{"compound": "ZnO (P63mc) at a doping level of 1.2×10²¹ cm⁻³ (2.78% substitution of Zn by Ge)", "system": "neutral dopants on a regular lattice, r2SCAN cell of the dopant-free crystal, SOC off", "method": "TASK on r2SCAN geometries", "remark": "the same calculation in HSE06 missed its lab check", "theoretical change in the band gap (undoped host with as many electrons in jellium) [eV]": -0.130, "rise of the absorption edge (undoped host with as many electrons in jellium) [eV]": 1.732, "optical effective mass (undoped host with as many electrons in jellium) [m_e]": 0.540, "unscreened plasma energy (undoped host with as many electrons in jellium) [eV]": 2.45}
{"compound": "amorphous TiO2 surface bearing 4.1 OH groups per nm²", "system": "reaction [C6H6N]* + MoCl5 → Cl* + [C6H6N]MoCl4 at a full inhibitor layer of aniline (bound by aniline + OH* → C6H6N* + H2O; 2.7 per nm²), less one molecule per cell,, 10 Pa gas pressure, 1.46 nm² cell", "method": "transition-state theory on rev-vdW-DF2//r2SCAN+rVV10", "remark": "not checked against measurements; from a constrained structure, not a true saddle; one patch of a glass that a learned potential made; the products lie above the transition state; with estimated vibrations", "Arrhenius activation energy of the reaction from the adsorbed state (400 °C) [eV]": 0.16, "log10 of the rate constant of the reaction from the adsorbed state in s⁻¹ (400 °C)": 12.0, "log10 of the reaction probability per collision (400 °C)": 0.0}
{"compound": "wurtzite GaN alloyed with Sc at 25% of the cation sites", "system": "(0001) film, -2% epitaxial strain, one Ga36Sc12N48 SQS supercell, single-domain state", "method": "r2SCAN meta-GGA", "remark": "not checked against measurements", "piezoelectric constant e33 [C/m²]": 0.90, "piezoelectric constant e31 [C/m²]": -0.61, "piezoelectric constant e15 [C/m²]": -0.38, "piezoelectric constant e31,f of a clamped film [C/m²]": -0.97}
{"compound": "sapphire (Al2O3)", "system": "H_i-V_O pair, charge -1, C1 symmetry, local vibrational mode: the highest of 3, mainly a stretch of Al-H", "method": "r2SCAN meta-GGA", "remark": "rough, as the stretch pulls hard on its neighbours", "harmonic wavenumber [cm-1]": 2245, "harmonic wavenumber (D in place of the defect's H) [cm-1]": 1609}